{"formula": "AgCd2AlO4", "sg": "I-42m", "xc": "B3LYP", "electronic dielectric constant": 3.92, "minimum optical phonon frequency at q = 0 [cm^-1]": 54, "maximum phonon frequency ω_max at Γ (with NAC) [cm^-1]": 739}
{"formula": "VFeP", "sg": "Pnma, orthorhombic", "xc": "DFT-r2SCAN", "largest atom-resolved magnetic moment [Bohr magnetons]": 0.66, "saturation magnetisation μ_0M_s [T]": 0.00, "Fermi-level spin polarization magnitude [%]": 0.00, "energy of the lowest non-ferromagnetic order relative to the ferromagnetic state [meV per magnetic atom]": -7}
{"formula": "Sc2MoO6", "sg": "P321, trigonal", "xc": "PBE0", "calculated lowest direct bandgap [eV]": 4.66, "bandgap calculated with spin–orbit coupling (SOC) [eV]": 4.52, "ρ_calc [g/cc]": 4.50, "energy relative to the most stable decomposition products [meV/atom]": 78}
{"formula": "ordered Mg0.75Zn0.25O", "sg": "Pm-3m, cubic", "xc": "DFT-r2SCAN", "remark": "without LO-TO splitting", "highest phonon wavenumber at q = 0 (without LO–TO splitting) [cm^-1]": 537}